Cu2AuSbSe4 (I-42m, #121)
functional: PBEsol
computed band gap: 0.00 eV